{"formula": "Sn at the symmetric [1-100] tilt grain boundary with (11-21) boundary plane in hcp Ru", "case": "substitutional at the most open Ru site, one solute per 0.84 nm²", "xc": "DFT-r2SCAN", "remark": "this method missed its lab check", "segregation energy from substitutional solution in bulk ruthenium (negative when the solute is bound) [eV]": -0.52}